1. InCrS3, neutral antisite Cr on the In sublattice in a sheet, 20-atom cell: HISS (remark: doubtful) ionization potential (IP) 7.32 eV